Computed values

Compound  Space group  Case  Theory  Remark  Ballistic conductance per unit width at E − E_F = -0.2 eV [G₀/nm]  Ballistic conductance per unit width at E − E_F = -0.1 eV [G₀/nm]  Ballistic conductance per unit width at E − E_F = +0.1 eV [G₀/nm]  Ballistic conductance per unit width at E − E_F = +0.2 eV [G₀/nm]
Ta  Im-3m  free-standing 0.47 nm thick (110) film, 2 atomic layers, 300 K, current along [001]  RPBE on rescaled r2SCAN geometries  not checked against measurements  13.0  13.8  12.5  11.0